When MgGaON [Pca21, no. 29] is calculated with r2SCANh (remark: without LO-TO splitting), the highest Γ-point phonon frequency is 722 cm-1.
We ran HSE06 on Sc3Hf2Pt2Au3Sn5 [Imm2, no. 44] and found that its theoretical smallest valence-to-conduction band separation at the same k-point is 0.70 eV, its calculated density is 10.44 g/cm³ and its ΔE vs. competing phases is 28 meV/atom.
We ran r2SCAN on Li2EuHfF8 [I-4] and found that its ΔE_f is -3.83 eV/atom.
When CsInTe2 [I-4m2, no. 119] is calculated with r2SCAN, the theoretical smallest valence-to-conduction band separation at the same k-point is 1.11 eV and the theoretical band-gap energy (incl. SOC) is 0.90 eV. As measured, CsInTe2 (I4/mcm) has a band gap of 2.16 eV.
When BaCuSbH [P4/nmm, no. 129] is calculated with r2SCAN+rVV10, the ΔE_f is -0.58 eV/atom.
When HgP4 [R-3m, no. 166] is calculated with HSE06+D3, the theoretical band-gap energy is 0.47 eV.
We ran r2SCAN on Pd2TiO6 [P21/m, no. 11] and found that its K_0 is 97 GPa.
When lithium borocarbide [R3m, no. 160] is calculated with vdW-DF3-opt2, the magnetic moment is 0.00 μ_B/atom.
When beta-copper aluminum dioxide is calculated with r2SCAN+U, the rigidity modulus is 34 GPa and the E-modulus is 95 GPa.
We ran PBEsol, from the optical spectrum on Li2Cu5S5 [C2, no. 5] (wavelength: 633, thickness: 10) and found that its intraband plasma energy ħω_p is 3.88 eV.
We ran r2SCAN on Ca7O6S [R-3, no. 148] and found that its rigidity modulus is 69 GPa and its E-modulus is 168 GPa.
When NiRh2ZrO6 [R3] is calculated with r2SCAN, the ΔE_f is -1.72 eV/atom.
We ran HSE06 on CaSi2B2O8 [P-3, no. 147] and found that its theoretical band-gap energy is 8.01 eV.
When ScZr2Nb5Cu4 [P4/mmm, no. 123] is calculated with r2SCAN, the average volume per atom is 17.0 Å^3/atom.
When Hf4AlC2 [Cmcm] is calculated with r2SCAN, the ΔE_f is -0.74 eV/atom.
When CdInGeAsSeCl2 [P-3m1, no. 164] is calculated with r2SCAN, the average volume per atom is 27.4 Å^3/atom.
When Sr3Ga2O6 [I4/mmm, no. 139] is calculated with HSE06, the theoretical smallest valence-to-conduction band separation at the same k-point is 3.57 eV.
We ran r2SCAN on VRuRh3Ir [Amm2, no. 38] and found that its avg. imaginary dielectric constant from band-to-band transitions (800–2500 nm) is 92.7, its average 700–1350 nm optical absorption per particle volume for a small spherical nanoparticle in water is 1.9 μm² per μm³ and its average 400–700 nm optical absorption per particle volume for a small spherical nanoparticle in water is 6.1 μm² per μm³.
When PbBiSe3 [R3m] is calculated with r2SCAN+rVV10, the ΔE_f is -0.38 eV/atom.
We ran r2SCAN on CuCdZnAlTe4 [I-4, no. 82] and found that its average volume per atom is 29.5 Å^3/atom.
When GeS2 [Pmc21] is calculated with DD-r2SCANH with spin-orbit coupling, the theoretical band-gap energy is 2.80 eV. In the lab, GeS2 (phase not stated) shows a band gap of 3.4 eV.
When the (02-21) surface of Mg3Ta6O11 [P-3m1] is calculated with r2SCAN (remark: may be polar), the specific surface energy is 1.91 J m-2.
We ran HSEsol on ordered In0.5Ga0.5O [Ima2, no. 46] and found that its ΔE_f is -1.45 eV/atom.
We ran PBEsol-1/2 on lithium metagallate [Cm, no. 8] and found that its bandgap calculated with the PBEsol-1/2 method is 3.37 eV. When LiGaO2 (Pna21) is measured, the band gap is 5.2 eV.